DFT results

h-BN-like Al0.67Sc0.33N with 16.7% Ga substitution on the cation sublattice, layers constrained to be planar, epitaxially strained to the (0001) plane of the wurtzite phase at -3% biaxial strain, single Al24Sc16Ga8N48 SQS / r2SCAN (remark: not checked against measurements) / lattice constant a 3.174 Å / lattice constant c 4.911 Å
amorphous phase of In-Ga-Zn-O with 2:2:1 cation stoichiometry, O atom (bonded to 2 Ga and 1 Zn; 3.12 Å from the defect) at interstitial H (charge +1; as a hydroxyl; nearest metals Ga at 2.3 Å, Ga at 2.5 Å, Ga at 2.6 Å, In at 2.7 Å and In at 3.5 Å) / LAK on r²SCAN geometries (remark: such values missed their lab check; a learned potential made the glass; includes a lasting rearrangement of the glass; the sign means little, as η is near 1) / quadrupole coupling C_Q of ¹⁷O 4.04 MHz
H⁻ formation from gaseous CF3OCH3 by electron-induced ion-pair dissociation, leaving CF3OCH2⁺, parent molecule: methyl trifluoromethyl ether / ωB97M-V//ωB97X-D3(BJ) (remark: not checked against measurements) / thermochemical threshold energy at 0 K 11.54 eV
amorphous phase of In-Ga-Zn-O with 3:1:1 cation stoichiometry, O atom (neighbours Ga at 1.81 Å (which has 4 O), In at 2.07 Å (5 O), In at 2.14 Å (6 O)), pristine, quenched model 2, 1 eV broadening, energies calibrated against the measured ZnO peak / LAK with a full core hole on r²SCAN geometries (remark: not checked against measurements; a learned potential made the glass) / peak cross-section of the O K-edge absorption (1st of 2 peaks) 1.06 Mb / peak cross-section of the O K-edge absorption (2nd of 2 peaks) 0.78 Mb
unpassivated, adsorbate-free p(2x2) Si0.5Ge0.5(100) with buckled surface dimers, AsH3 adsorbed, lateral cell area: 1.22 nm² / transition-state theory on r²SCAN+rVV10 (remark: not checked against measurements; one random arrangement of the alloy) / Arrhenius activation energy of molecular desorption (250 °C) 0.86 eV / log10 of the prefactor of molecular desorption in s⁻¹ (250 °C) 15.5 / log10 of the rate constant of molecular desorption in s⁻¹ (150 °C) 5.2 / log10 of the rate constant of molecular desorption in s⁻¹ (250 °C) 7.2 / log10 of the rate constant of molecular desorption in s⁻¹ (350 °C) 8.5 / log10 of the rate constant of molecular desorption in s⁻¹ (450 °C) 9.5
amorphous phase of In-Ga-Zn-O with 5:1:3 cation stoichiometry, In atom (with a share of the trapped electrons; neighbours O at 2.15, 2.19, 2.23 and 2.34 Å; nearest metal Zn at 2.61 Å; 3.88 Å from the defect) at interstitial H (charge -1; as a hydroxyl; nearest metals Zn at 2.3 Å, Zn at 2.6 Å, Zn at 2.6 Å, In at 2.7 Å and Ga at 3.0 Å) / HSE06 ΔSCF on r²SCAN geometries (remark: not checked against measurements; a learned potential made the glass; it may ionize in a larger cell; metals trap two of the electrons, and in HSE06 such forms are almost never as stable as charge +1; without the cell's charged background, about 0.2 eV higher per unit of positive charge) / core-level In 3d binding-energy shift (relative to its element's mean in the defect-free film) -0.33 eV
the reaction MoF5* + BH2* → MoF4* + BH2F* on Mo(110) precovered with 23.2 B per nm², 1.12 nm² cell / optB88-vdW//rev-vdW-DF2 (remark: the same calculation in rev-vdW-DF2 missed its lab check on clean surfaces' barriers; a ligand has nearly left the adsorbed molecule; an adsorbed state may be short-lived; the barrier may be too low, as DFT didn't follow the whole path; only an estimate, as no saddle converged; further bonds break past the saddle) / activation barrier from the separately adsorbed reactants 0.78 eV
vitreous InGaZnO4, reaction In-O + H2O → In-OH + H-O of one molecule with one In-O bond, a single bond of length 2.12 Å selected for low TS energy, target In bound to 6 O, departing O bound to 1 Zn plus 2 In at 116° and 138° from the bond / rev-vdW-DF2 on r²SCAN+rVV10 geometries (remark: barely checked against measurements; a learned potential made the glass; other bonds change too; probably about 0.2 eV too low, to judge by coupled cluster on molecules; the search is unsure in glasses with a metal; includes the molecule's move from another atom, where it may react more easily; the attacked bond doesn't fully break) / activation barrier (from the molecule's lowest state beside the bond) 0.09 eV
CHC(O)CH2O(a) → CH2C(CH)O(a) + O(a) on the Cu(111) facet / rev-vdW-DF2 (remark: not checked against measurements) / reaction energy (each species adsorbed separately) 0.53 eV
amorphous TiO2 with 4.1×10¹⁴ OH/cm², reaction [C4H11O3P]* + Ru(tmm)(CO)3 → [C4H11O3P]Ru(tmm)(CO)2* + CO (Ru(tmm)(CO)3 = tricarbonyl(trimethylenemethane)ruthenium) at a full inhibitor layer of butylphosphonic acid (bound by BuPO3H2 + OH* → PC4H10O3* + H2O; 3.4 per nm²), 1.46 nm² surface unit cell, gas-phase pressure of 10 Pa / transition-state theory on r²SCAN+rVV10 (remark: not checked against measurements; one patch of a glass that a learned potential made; the separated products may be too high; with estimated vibrations) / Arrhenius activation energy of desorption of the gaseous product (250 °C) 0.20 eV / log10 of the prefactor of desorption of the gaseous product in s⁻¹ (250 °C) 14.3 / log10 of the rate constant of desorption of the gaseous product in s⁻¹ (250 °C) 12.4
Pt2Al3 (#164), Al-rich by 0.2 at.% / r²SCAN + transition-state theory with r²SCAN vibrations (remark: this method missed its lab check on diffusion in compounds; a lower path may exist) / Arrhenius activation energy at 300 °C of the net-transport (not tracer) diffusivity of Al (along c) 1.43 eV / log10 of the net-transport (not tracer) diffusivity of Al in cm²/s at 100 °C (along c) -22.1 / log10 of the net-transport (not tracer) diffusivity of Al in cm²/s at 300 °C (along c) -15.4 / log10 of the net-transport (not tracer) diffusivity of Al in cm²/s at 400 °C (along c) -13.5 / prefactor of the net-transport (not tracer) diffusivity of Al (along c) 0.002 cm²/s / activation volume of the net-transport (not tracer) diffusivity of Al (along c) -0.55 atomic volumes
amorphous form of AlF3, reaction Al* + 3 F* + 3 Hacac(g) → Al vacancy + Al(acac)3(g) + 3 HF(g) at a top Al atom (originally bonded to 5 F), lateral cell area of 1.39 nm² / rev-vdW-DF2//r²SCAN+rVV10 (remark: r2SCAN+rVV10 missed its lab check on which materials etch; one site of one small amorphous model) / overall reaction energy per atom removed 2.78 eV
Al:Hf0.5Zr0.5O2 in the antipolar Pbca phase, 6.25 cation% Al, with compensating V_O on 1.56% of O sites, epitaxial constraint: polar phase (001), biaxial strain -2%, orientation of lowest energy for this phase, 1 SQS, Hf15Zr15Al2O63 / r²SCAN+rVV10 / effective coordination number of Al 4.8 / mean bond length of Al 1.909 Å / effective coordination number of Hf 6.8 / mean bond length of Hf 2.131 Å / effective coordination number of Zr 6.6 / mean bond length of Zr 2.140 Å
hexagonal gallium nitride, H_i–Fe_Ga pair, charge 0, Cs symmetry, local vibrational mode: the 3rd highest of 4, a bend or wag of H across its bond to N / r2SCAN / share of the mode's kinetic energy (on the defect's H) 0.84 / share of the mode's kinetic energy (on an N 1.03 Å from the defect's H) 0.13 / angle of the motion from the c axis (for the defect's H) 88 degrees
adsorbed MoO2(HCl)(NH)Cl on β-phase Mo2N(001) with a mixed Mo–N termination / RPBE//rev-vdW-DF2 (remark: the same calculation in rev-vdW-DF2 missed its lab check; some starts fell apart, so it may be short-lived) / formation energy (against Mo(s), HCl(g), NH3(g), H2O(g) and H2(g)) -2.98 eV
Hf3Ni4Ge4 (#71), r2SCAN-relaxed structure, a < b < c / r²SCAN with spin–orbit coupling + Boltzmann transport with a constant mean free path (remark: not checked against measurements) / transverse orbital magnetoresistance Δρ/ρ (averaged over three axes, with field times mean free path at 100 T nm) 2.0 % / transverse orbital magnetoresistance Δρ/ρ (averaged over three axes, with field times mean free path at 1000 T nm) 65 % / longitudinal orbital magnetoresistance Δρ/ρ (averaged over three axes, with field times mean free path at 100 T nm) 0.55 % / longitudinal orbital magnetoresistance Δρ/ρ (averaged over three axes, with field times mean free path at 1000 T nm) 11 %